an O vacancy with added N near the interface of amorphous HfO2 on amorphous SiO2, 0.3 Å into the amorphous HfO2 from interface 1 by HSE06 (remark: one site in one model) → spin-only total magnetic moment of the supercell, charge state +3 0.00 μ_B, closest-neighbor bond length of the N atom, to O, charge state +3 1.211 Å, IAO atomic charge of N for the defect in charge state +3 -0.08 e
O vacancy with added H near the interface of orthorhombic Hf0.5Zr0.5O2(100) on amorphous SiO2, 5.7 Å into the amorphous SiO2 from interface 1 by HSE06 (remark: one site in one model) → spin-only total magnetic moment of the supercell, charge state -1 0.00 μ_B, closest-neighbor bond length of the H atom, to Si, charge state -1 1.465 Å, IAO atomic charge of H for the defect in charge state -1 -0.16 e
near-interface V_Al in a pseudomorphic Al0.25Ga0.75N/GaN(0001) heterostructure, 1.0 Å into the Al0.25Ga0.75N from interface 2, the N face, (000-1), of GaN against Al0.25Ga0.75N, at a site bonded to 4 N by HSE06 (remark: one site in one model; the defect moves or rebonds away from this site) → spin-only total magnetic moment of the supercell, charge state +3 0.00 μ_B, shortest N–N internuclear distance across the vacancy with defect charge q = +3 1.26 Å
V_C near the interface of SiO2 on polar 4H-SiC surfaces (interface model 3), 0.7 Å into the 4H-SiC from interface 2, the C face, (000-1), of 4H-SiC against SiO2, at a site bonded to 4 Si by HSE06 (remark: one site in one model) → spin-only total magnetic moment of the supercell, charge state -2 0.00 μ_B, shortest Si–Si internuclear distance across the vacancy with defect charge q = -2 2.40 Å